HSE06@PBE run on ZnSe (F-43m), on the lattice of ZnS finished: computed smallest valence-to-conduction band gap at the same k-point = 3.146 eV; vs expt.: unstrained ZnSe (wurtzite, P63mc): band gap 2.8 eV (300 K, direct)
PBEsol run on wurtzite GaN (P63mc), +0.8% biaxial strain in the (11-20) plane finished: computed smallest valence-to-conduction band gap at the same k-point = 1.760 eV; vs expt.: unstrained GaN (P63mc): band gap 3.3 eV (298 K)